According to r2SCAN+D3(BJ), AsF3 (Pna21) (at a pressure of 3 GPa) has a cell parameter a of 6.447 angstrom, a cell length b of 4.836 angstrom, a unit-cell parameter c of 6.915 angstrom, a volumetric mass density of 4.064 g/cm3, an average distance from each atom to its closest neighbor of 1.752 angstrom and a minimum first-shell distance around As of 1.749 angstrom.